Simulation summary

An O atom (bonded to 1 In and 2 Ga; 2.98 Å from the defect) at interstitial H (charge -1; as a hydroxyl; nearest metals Ga at 2.6 Å, In at 2.7 Å, In at 2.8 Å, In at 3.0 Å and In at 3.4 Å) in amorphous oxide with a metal composition of In:Ga:Zn = 3:2:1 was studied in r²SCAN (remark: not checked against measurements; a learned potential made the glass; it may ionize in a larger cell; metals trap two of the electrons, and in HSE06 such forms are almost never as stable as charge +1; without the cell's charged background, about 0.2 eV higher per unit of positive charge; with the core hole its sign may differ), where its initial-state O 1s binding-energy shift (relative to its element's mean in the defect-free film) equals -0.18 eV and its initial-state O 1s binding-energy shift (relative to the same atom without the defect) equals 0.01 eV. An O atom (of a hydroxyl; neighbours Ga at 2.02 Å (which has 5 O), Ga at 2.03 Å (5 O); H at 0.973 Å; 0.97 Å from the defect) at interstitial H (charge -1; as a hydroxyl; nearest metals Ga at 2.3 Å, Ga at 2.5 Å, Ga at 2.6 Å, Ga at 2.7 Å and Ga at 2.9 Å) in amorphous In-Ga-O with In:Ga = 1:5 was studied in r²SCAN (remark: not checked against measurements; a learned potential made the glass; metals trap two of the electrons, and in HSE06 such forms are almost never as stable as charge +1; includes a lasting rearrangement of the glass; without the cell's charged background, about 0.2 eV higher per unit of positive charge; with the core hole its sign may differ), where its initial-state O 1s binding-energy shift (relative to its element's mean in the defect-free film) equals 0.17 eV and its initial-state O 1s binding-energy shift (relative to the same atom without the defect) equals 0.38 eV. An O atom (bonded to 2 Ga and 2 Zn; 2.76 Å from the defect) at interstitial H (charge -1; as H on metal; nearest metals Ga at 1.5 Å, Zn at 2.4 Å, Ga at 2.5 Å, Ga at 2.9 Å and Ga at 3.3 Å) in amorphous Ga-Zn-O with Ga:Zn = 2:1 was studied in r²SCAN (remark: not checked against measurements; a learned potential made the glass; usually not the lowest form at this charge; without the cell's charged background, about 0.2 eV higher per unit of positive charge; with the core hole its sign may differ), where its initial-state O 1s binding-energy shift (relative to its element's mean in the defect-free film) equals 0.49 eV and its initial-state O 1s binding-energy shift (relative to the same atom without the defect) equals 0.37 eV. An O atom (bonded to 1 In, 1 Ga and 1 Zn; 2.08 Å from the defect) at interstitial H (charge +1; as a hydroxyl; nearest metals Ga at 2.3 Å, Zn at 2.5 Å, In at 2.6 Å, Ga at 3.0 Å and In at 3.2 Å) in amorphous oxide with a metal composition of In:Ga:Zn = 2:3:1 was studied in r²SCAN (remark: not checked against measurements; a learned potential made the glass; without the cell's charged background, about 0.2 eV higher per unit of positive charge; with the core hole its sign may differ), where its initial-state O 1s binding-energy shift (relative to its element's mean in the defect-free film) equals 0.09 eV and its initial-state O 1s binding-energy shift (relative to the same atom without the defect) equals 0.28 eV. An O atom (bonded to 1 In, 1 Ga and 1 Zn; 3.77 Å from the defect) at an O vacancy holding one H (charge -1; as H on metal; the missing O was bonded to 2 In and 2 Zn; nearest metals Zn at 2.0 Å, In at 2.0 Å, Zn at 2.2 Å, In at 2.4 Å and Zn at 3.1 Å) in amorphous oxide with a metal composition of In:Ga:Zn = 5:1:6 was studied in r²SCAN (remark: not checked against measurements; a learned potential made the glass; it may ionize in a larger cell; metals trap two of the electrons, and in HSE06 such forms are almost never as stable as charge +1; without the cell's charged background, about 0.2 eV higher per unit of positive charge; with the core hole its sign may differ), where its initial-state O 1s binding-energy shift (relative to its element's mean in the defect-free film) equals -0.24 eV and its initial-state O 1s binding-energy shift (relative to the same atom without the defect) equals 0.04 eV. An O atom (bonded to 3 Ga; 3.82 Å from the defect) at an O vacancy holding one H (charge +1; as H on metal; the missing O was bonded to 3 Ga; nearest metals Ga at 1.6 Å, Ga at 2.0 Å, Ga at 3.0 Å, Ga at 3.1 Å and Zn at 3.3 Å) in amorphous Ga-Zn oxide (Ga:Zn = 5:1) was studied in r²SCAN (remark: not checked against measurements; a learned potential made the glass; includes a lasting rearrangement of the glass; without the cell's charged background, about 0.2 eV higher per unit of positive charge; with the core hole its sign may differ), where its initial-state O 1s binding-energy shift (relative to its element's mean in the defect-free film) equals 0.65 eV and its initial-state O 1s binding-energy shift (relative to the same atom without the defect) equals -0.09 eV. Within r²SCAN, an O atom (bonded to 2 In and 2 Zn; 2.92 Å from the defect) at an O vacancy holding one H (charge +1; as H on metal; the missing O was bonded to 2 In and 2 Zn; nearest metals Zn at 2.0 Å, In at 2.1 Å, Zn at 2.1 Å, In at 2.5 Å and Zn at 2.9 Å) in amorphous In-Zn-O with In:Zn = 1:2 (remark: not checked against measurements; a learned potential made the glass; without the cell's charged background, about 0.2 eV higher per unit of positive charge; with the core hole its sign may differ) is found to have an initial-state O 1s binding-energy shift (relative to its element's mean in the defect-free film) of -0.12 eV and an initial-state O 1s binding-energy shift (relative to the same atom without the defect) of 0.02 eV. An O atom (bonded to 2 In and 2 Ga; 2.80 Å from the defect) at an O vacancy with one H 4.4 Å away (charge +1; as H on metal; the missing O was bonded to 1 In and 2 Ga; the metals nearest to the vacant site are Ga at 2.1 Å, Ga at 2.5 Å, In at 2.7 Å, In at 3.1 Å and Ga at 3.2 Å) in amorphous In-Ga-O with In:Ga = 2:1 was studied in r²SCAN (remark: not checked against measurements; a learned potential made the glass; without the cell's charged background, about 0.2 eV higher per unit of positive charge; with the core hole its sign may differ), where its initial-state O 1s binding-energy shift (relative to its element's mean in the defect-free film) equals 0.04 eV and its initial-state O 1s binding-energy shift (relative to the same atom without the defect) equals 0.14 eV. Within r²SCAN, an O atom (bonded to 1 In and 3 Zn; to 4 Zn without the defect; 3.75 Å from the defect) at interstitial H (charge +1; as a hydroxyl; nearest metals In at 2.5 Å, Zn at 2.5 Å, Zn at 2.6 Å, Zn at 2.8 Å and Zn at 2.8 Å) in amorphous In-Zn-O with In:Zn = 1:5 (remark: not checked against measurements; a learned potential made the glass; includes a lasting rearrangement of the glass; without the cell's charged background, about 0.2 eV higher per unit of positive charge; with the core hole its sign may differ) is found to have an initial-state O 1s binding-energy shift (relative to its element's mean in the defect-free film) of 0.49 eV and an initial-state O 1s binding-energy shift (relative to the same atom without the defect) of 0.15 eV. An O atom (bonded to 1 In, 1 Ga and 2 Zn; 3.74 Å from the defect) at an O vacancy (charge +2; the missing O was bonded to 1 Ga and 3 Zn; nearest metals Zn at 2.1 Å, Zn at 2.3 Å, Ga at 2.9 Å, Zn at 2.9 Å and Zn at 3.4 Å) in amorphous In-Ga-Zn oxide (In:Ga:Zn = 1:1:2) was studied in r²SCAN (remark: not checked against measurements; a learned potential made the glass; without the cell's charged background, about 0.2 eV higher per unit of positive charge; with the core hole its sign may differ), where its initial-state O 1s binding-energy shift (relative to its element's mean in the defect-free film) equals 0.18 eV and its initial-state O 1s binding-energy shift (relative to the same atom without the defect) equals 0.10 eV. Within r²SCAN, an O atom (bonded to 2 In and 2 Zn; 3.38 Å from the defect) at interstitial H (charge -1; as H on metal; nearest metals Zn at 1.7 Å, Zn at 1.8 Å, Zn at 2.8 Å, Zn at 3.1 Å and In at 3.5 Å) in amorphous In-Zn-O with In:Zn = 1:1 (remark: not checked against measurements; a learned potential made the glass; usually not the lowest form at this charge; without the cell's charged background, about 0.2 eV higher per unit of positive charge; with the core hole its sign may differ) is found to have an initial-state O 1s binding-energy shift (relative to its element's mean in the defect-free film) of -0.06 eV and an initial-state O 1s binding-energy shift (relative to the same atom without the defect) of -0.12 eV. Within r²SCAN, an O atom (bonded to 2 Ga and 1 Zn; 3.12 Å from the defect) at interstitial H (charge +1; as a hydroxyl; nearest metals Ga at 2.4 Å, In at 2.8 Å, Ga at 2.8 Å, Ga at 3.0 Å and In at 3.1 Å) in amorphous oxide with a metal composition of In:Ga:Zn = 1:4:1 (remark: not checked against measurements; a learned potential made the glass; without the cell's charged background, about 0.2 eV higher per unit of positive charge; with the core hole its sign may differ) is found to have an initial-state O 1s binding-energy shift (relative to its element's mean in the defect-free film) of 0.50 eV and an initial-state O 1s binding-energy shift (relative to the same atom without the defect) of 0.17 eV. Within r²SCAN, an O atom (bonded to 2 In and 2 Zn; 3.43 Å from the defect) at an O vacancy holding one H (charge +1; as H on metal; the missing O was bonded to 3 In; nearest metals In at 2.1 Å, In at 2.2 Å, In at 2.6 Å, Ga at 2.7 Å and Ga at 3.2 Å) in amorphous In-Ga-Zn oxide (In:Ga:Zn = 2:1:3) (remark: not checked against measurements; a learned potential made the glass; without the cell's charged background, about 0.2 eV higher per unit of positive charge; with the core hole its sign may differ) is found to have an initial-state O 1s binding-energy shift (relative to its element's mean in the defect-free film) of 0.06 eV and an initial-state O 1s binding-energy shift (relative to the same atom without the defect) of 0.04 eV. Within r²SCAN, an O atom (neighbours Ga at 1.85 Å (which has 4 O), Ga at 1.86 Å (5 O), Zn at 2.08 Å (4 O); 3.37 Å from the defect) at an O vacancy with one H 3.9 Å away (charge -1; as H on metal; the missing O was bonded to 1 In and 2 Ga; the metals nearest to the vacant site are In at 1.4 Å, Ga at 1.7 Å, Zn at 2.2 Å, Ga at 2.8 Å and Zn at 3.6 Å) in amorphous In-Ga-Zn oxide (In:Ga:Zn = 1:2:1) (remark: not checked against measurements; a learned potential made the glass; metals trap two of the electrons, and in HSE06 such forms are almost never as stable as charge +1; without the cell's charged background, about 0.2 eV higher per unit of positive charge; with the core hole its sign may differ) is found to have an initial-state O 1s binding-energy shift (relative to its element's mean in the defect-free film) of -0.07 eV and an initial-state O 1s binding-energy shift (relative to the same atom without the defect) of -0.55 eV. Within r²SCAN, an O atom (bonded to 4 In; 3.11 Å from the defect) at interstitial H (charge +1; as a hydroxyl; nearest metals Zn at 2.3 Å, Zn at 2.5 Å, In at 2.8 Å, In at 2.8 Å and In at 3.0 Å) in amorphous In-Zn oxide (In:Zn = 1:3) (remark: not checked against measurements; a learned potential made the glass; includes a lasting rearrangement of the glass; without the cell's charged background, about 0.2 eV higher per unit of positive charge; with the core hole its sign may differ) is found to have an initial-state O 1s binding-energy shift (relative to its element's mean in the defect-free film) of -0.12 eV and an initial-state O 1s binding-energy shift (relative to the same atom without the defect) of 0.03 eV. Within r²SCAN, an O atom (bonded to 2 Ga and 1 Zn; 3.58 Å from the defect) at an O vacancy (charge +2; the missing O was bonded to 2 Ga and 1 Zn; nearest metals Ga at 1.6 Å, Ga at 2.0 Å, Zn at 2.0 Å, Zn at 3.0 Å and Zn at 3.4 Å) in amorphous Ga-Zn-O with Ga:Zn = 1:1 (remark: not checked against measurements; a learned potential made the glass; includes a lasting rearrangement of the glass; without the cell's charged background, about 0.2 eV higher per unit of positive charge; with the core hole its sign may differ) is found to have an initial-state O 1s binding-energy shift (relative to its element's mean in the defect-free film) of 0.05 eV and an initial-state O 1s binding-energy shift (relative to the same atom without the defect) of 0.02 eV. An O atom (bonded to 2 In and 2 Zn; 3.50 Å from the defect) at an O vacancy (charge +2; the missing O was bonded to 1 In, 1 Ga and 2 Zn; nearest metals Zn at 1.9 Å, Ga at 2.0 Å, Zn at 2.4 Å, In at 2.5 Å and Ga at 3.2 Å) in amorphous form of InGaZnO<sub>4</sub> was studied in r²SCAN (remark: not checked against measurements; a learned potential made the glass; without the cell's charged background, about 0.2 eV higher per unit of positive charge; with the core hole its sign may differ), where its initial-state O 1s binding-energy shift (relative to its element's mean in the defect-free film) equals -0.51 eV and its initial-state O 1s binding-energy shift (relative to the same atom without the defect) equals -0.23 eV. Within r²SCAN, an O atom (bonded to 1 Ga and 2 Zn; 3.69 Å from the defect) at an O vacancy (charge +2; the missing O was bonded to 1 Ga and 2 Zn; nearest metals Zn at 1.7 Å, Ga at 2.6 Å, Zn at 3.1 Å, Zn at 3.2 Å and Ga at 3.3 Å) in amorphous Ga-Zn-O with Ga:Zn = 1:2 (remark: not checked against measurements; a learned potential made the glass; without the cell's charged background, about 0.2 eV higher per unit of positive charge; with the core hole its sign may differ) is found to have an initial-state O 1s binding-energy shift (relative to its element's mean in the defect-free film) of -0.39 eV and an initial-state O 1s binding-energy shift (relative to the same atom without the defect) of -0.51 eV. Within r²SCAN, an O atom (bonded to 3 In and 1 Zn; 2.33 Å from the defect) at an O vacancy (charge +2; the missing O was bonded to 3 In and 1 Ga; nearest metals In at 2.2 Å, In at 2.3 Å, Ga at 2.4 Å, In at 2.5 Å and In at 3.3 Å) in amorphous In-Ga-Zn oxide (In:Ga:Zn = 2:1:1) (remark: not checked against measurements; a learned potential made the glass; without the cell's charged background, about 0.2 eV higher per unit of positive charge; with the core hole its sign may differ) is found to have an initial-state O 1s binding-energy shift (relative to its element's mean in the defect-free film) of 0.59 eV and an initial-state O 1s binding-energy shift (relative to the same atom without the defect) of 0.35 eV. Within r²SCAN, an O atom (bonded to 2 In and 2 Zn; 2.60 Å from the defect) at an O vacancy with one H 2.7 Å away (charge -1; as H on metal; the missing O was bonded to 3 In and 1 Zn; the metals nearest to the vacant site are In at 1.5 Å, In at 2.1 Å, Zn at 2.2 Å, In at 2.4 Å and In at 3.7 Å) in amorphous In-Zn oxide (In:Zn = 2:1) (remark: not checked against measurements; a learned potential made the glass; it may ionize in a larger cell; metals trap two of the electrons, and in HSE06 such forms are almost never as stable as charge +1; without the cell's charged background, about 0.2 eV higher per unit of positive charge; with the core hole its sign may differ) is found to have an initial-state O 1s binding-energy shift (relative to its element's mean in the defect-free film) of 0.24 eV and an initial-state O 1s binding-energy shift (relative to the same atom without the defect) of -0.22 eV. Within r²SCAN, an O atom (bonded to 2 Ga and 1 Zn; 3.29 Å from the defect) at interstitial H (charge -1; as H on metal; nearest metals Zn at 1.7 Å, Zn at 1.7 Å, Ga at 2.6 Å, Ga at 3.0 Å and Zn at 3.6 Å) in amorphous oxide with a metal composition of In:Ga:Zn = 1:3:2 (remark: not checked against measurements; a learned potential made the glass; usually not the lowest form at this charge; without the cell's charged background, about 0.2 eV higher per unit of positive charge; with the core hole its sign may differ) is found to have an initial-state O 1s binding-energy shift (relative to its element's mean in the defect-free film) of 0.01 eV and an initial-state O 1s binding-energy shift (relative to the same atom without the defect) of -0.12 eV. Within r²SCAN, an O atom (bonded to 1 Ga and 3 Zn; 3.42 Å from the defect) at interstitial H (charge -1; as a hydroxyl; nearest metals Zn at 2.3 Å, Zn at 2.4 Å, Ga at 2.6 Å, Zn at 2.6 Å and In at 3.0 Å) in amorphous In-Ga-Zn oxide (In:Ga:Zn = 1:3:6) (remark: not checked against measurements; a learned potential made the glass; metals trap two of the electrons, and in HSE06 such forms are almost never as stable as charge +1; includes a lasting rearrangement of the glass; without the cell's charged background, about 0.2 eV higher per unit of positive charge; with the core hole its sign may differ) is found to have an initial-state O 1s binding-energy shift (relative to its element's mean in the defect-free film) of 0.64 eV and an initial-state O 1s binding-energy shift (relative to the same atom without the defect) of 0.25 eV. Within r²SCAN, an O atom (bonded to 2 In and 1 Zn; 3.29 Å from the defect) at an O vacancy holding two H (charge 0; as two H on metals; the missing O was bonded to 2 In and 1 Zn; nearest metals Zn at 2.0 Å, In at 2.1 Å, Zn at 2.9 Å, In at 3.1 Å and Zn at 3.4 Å) in amorphous oxide with a metal composition of In:Ga:Zn = 2:1:2 (remark: not checked against measurements; a learned potential made the glass; includes a lasting rearrangement of the glass; with the core hole its sign may differ) is found to have an initial-state O 1s binding-energy shift (relative to its element's mean in the defect-free film) of -0.30 eV and an initial-state O 1s binding-energy shift (relative to the same atom without the defect) of 0.43 eV. Within r²SCAN, an O atom (bonded to 3 In; 2.59 Å from the defect) at an O vacancy holding one H (charge +1; as H on metal; the missing O was bonded to 2 In and 2 Ga; nearest metals Ga at 1.9 Å, In at 2.3 Å, Ga at 2.4 Å, In at 2.5 Å and Ga at 3.4 Å) in amorphous In-Ga-O with In:Ga = 3:1 (remark: not checked against measurements; a learned potential made the glass; the structure isn't a minimum in HSE06; includes a lasting rearrangement of the glass; without the cell's charged background, about 0.2 eV higher per unit of positive charge; with the core hole its sign may differ) is found to have an initial-state O 1s binding-energy shift (relative to its element's mean in the defect-free film) of 0.13 eV and an initial-state O 1s binding-energy shift (relative to the same atom without the defect) of 0.41 eV. An O atom (of a hydroxyl; neighbours Zn at 1.97 Å (which has 5 O), In at 2.18 Å (5 O); H at 0.974 Å; 0.97 Å from the defect) at interstitial H (charge -1; as a hydroxyl; nearest metals Zn at 2.5 Å, In at 2.6 Å, In at 2.6 Å, In at 2.7 Å and In at 3.1 Å) in amorphous In-Zn-O with In:Zn = 5:1 was studied in r²SCAN (remark: not checked against measurements; a learned potential made the glass; it may ionize in a larger cell; metals trap two of the electrons, and in HSE06 such forms are almost never as stable as charge +1; includes a lasting rearrangement of the glass; without the cell's charged background, about 0.2 eV higher per unit of positive charge; with the core hole its sign may differ), where its initial-state O 1s binding-energy shift (relative to its element's mean in the defect-free film) equals 0.00 eV and its initial-state O 1s binding-energy shift (relative to the same atom without the defect) equals 0.41 eV. Within r²SCAN, an O atom (bonded to 4 Zn; 3.00 Å from the defect) at an O vacancy (charge 0; the missing O was bonded to 1 Ga and 2 Zn; nearest metals Ga at 1.5 Å, Zn at 1.5 Å, Zn at 1.8 Å, Ga at 3.1 Å and Zn at 3.2 Å) in amorphous Ga-Zn-O with Ga:Zn = 1:5 (remark: not checked against measurements; a learned potential made the glass; with the core hole its sign may differ) is found to have an initial-state O 1s binding-energy shift (relative to its element's mean in the defect-free film) of -0.05 eV and an initial-state O 1s binding-energy shift (relative to the same atom without the defect) of 0.07 eV. An O atom (bonded to 1 In and 2 Zn; 2.51 Å from the defect) at interstitial H (charge -1; as H on metal; nearest metals Zn at 1.8 Å, In at 1.8 Å, Zn at 3.2 Å, Ga at 3.4 Å and Ga at 3.7 Å) in amorphous oxide with a metal composition of In:Ga:Zn = 4:1:1 was studied in r²SCAN (remark: not checked against measurements; a learned potential made the glass; usually not the lowest form at this charge; includes a lasting rearrangement of the glass; without the cell's charged background, about 0.2 eV higher per unit of positive charge; with the core hole its sign may differ), where its initial-state O 1s binding-energy shift (relative to its element's mean in the defect-free film) equals -0.56 eV and its initial-state O 1s binding-energy shift (relative to the same atom without the defect) equals 0.19 eV. An O atom (bonded to 2 In, 1 Ga and 1 Zn; to 1 In, 1 Ga and 1 Zn without the defect; 2.15 Å from the defect) at interstitial H (charge -1; as a hydroxyl; nearest metals Zn at 2.6 Å, Zn at 2.6 Å, In at 2.6 Å, In at 2.6 Å and Ga at 2.7 Å) in amorphous In-Ga-Zn oxide (In:Ga:Zn = 5:1:3) was studied in r²SCAN (remark: not checked against measurements; a learned potential made the glass; metals trap two of the electrons, and in HSE06 such forms are almost never as stable as charge +1; includes a lasting rearrangement of the glass; without the cell's charged background, about 0.2 eV higher per unit of positive charge; with the core hole its sign may differ), where its initial-state O 1s binding-energy shift (relative to its element's mean in the defect-free film) equals 0.33 eV and its initial-state O 1s binding-energy shift (relative to the same atom without the defect) equals -0.14 eV. Within r²SCAN, an O atom (bonded to 2 In and 1 Ga; 2.63 Å from the defect) at interstitial H (charge -1; as a hydroxyl; nearest metals Ga at 2.4 Å, In at 2.5 Å, In at 2.6 Å, Ga at 2.6 Å and Ga at 2.8 Å) in amorphous In-Ga-O with In:Ga = 1:1 (remark: not checked against measurements; a learned potential made the glass; it may ionize in a larger cell; metals trap two of the electrons, and in HSE06 such forms are almost never as stable as charge +1; includes a lasting rearrangement of the glass; without the cell's charged background, about 0.2 eV higher per unit of positive charge; with the core hole its sign may differ) is found to have an initial-state O 1s binding-energy shift (relative to its element's mean in the defect-free film) of -0.70 eV and an initial-state O 1s binding-energy shift (relative to the same atom without the defect) of 0.02 eV. An O atom (bonded to 1 In and 3 Zn; 3.93 Å from the defect) at interstitial H (charge -1; as a hydroxyl; nearest metals Zn at 2.4 Å, Ga at 2.6 Å, Zn at 2.6 Å, Ga at 2.7 Å and Zn at 2.8 Å) in amorphous In-Ga-Zn oxide (In:Ga:Zn = 1:1:4) was studied in r²SCAN (remark: not checked against measurements; a learned potential made the glass; the structure isn't a minimum in HSE06; it may ionize in a larger cell; metals trap two of the electrons, and in HSE06 such forms are almost never as stable as charge +1; includes a lasting rearrangement of the glass; without the cell's charged background, about 0.2 eV higher per unit of positive charge; with the core hole its sign may differ), where its initial-state O 1s binding-energy shift (relative to its element's mean in the defect-free film) equals 0.15 eV and its initial-state O 1s binding-energy shift (relative to the same atom without the defect) equals -0.09 eV. Within r²SCAN, an O atom (bonded to 2 In and 1 Zn; 3.06 Å from the defect) at an O vacancy (charge +2; the missing O was bonded to 2 In and 1 Zn; nearest metals Zn at 2.2 Å, In at 2.6 Å, In at 2.6 Å, Zn at 2.9 Å and In at 3.1 Å) in amorphous oxide with a metal composition of In:Ga:Zn = 3:1:2 (remark: not checked against measurements; a learned potential made the glass; without the cell's charged background, about 0.2 eV higher per unit of positive charge; with the core hole its sign may differ) is found to have an initial-state O 1s binding-energy shift (relative to its element's mean in the defect-free film) of -0.03 eV and an initial-state O 1s binding-energy shift (relative to the same atom without the defect) of 0.48 eV. Within r²SCAN, an O atom (bonded to 4 In; 2.56 Å from the defect) at interstitial H (charge -1; as H on metal; nearest metals Ga at 1.6 Å, In at 2.9 Å, In at 3.1 Å, Zn at 3.2 Å and In at 3.3 Å) in amorphous In-Ga-Zn oxide (In:Ga:Zn = 10:1:1) (remark: not checked against measurements; a learned potential made the glass; the structure isn't a minimum in HSE06; usually not the lowest form at this charge; without the cell's charged background, about 0.2 eV higher per unit of positive charge; with the core hole its sign may differ) is found to have an initial-state O 1s binding-energy shift (relative to its element's mean in the defect-free film) of 0.48 eV and an initial-state O 1s binding-energy shift (relative to the same atom without the defect) of -0.01 eV.